Calculated properties

[r2SCAN+rVV10] a-Si-Sr-O-N (cation ratio Si:Sr = 88:12, N/(N+O) = 0.83) (remark: a learned potential made the glass): density = 3.225 g/cm³, Young's modulus = 187 GPa, mean coordination of the cations = 4.39, mean bond length = 1.932 Å, formation energy = -1.43 eV/atom
[r²SCAN] amorphous As29Se40Te31 (remark: a learned potential made the glass): static dielectric constant = 16.0
[r²SCAN] a-La-Al-O-N (cation ratio La:Al = 81:19, N/(N+O) = 0.1) (remark: a learned potential made the glass): static dielectric constant = 24.9
[r2SCAN with HSE06's shift] a-ZnWGaOx (Zn:W:Ga = 77:14:9) (remark: a learned potential made the glass): refractive index at 633 nm = 2.030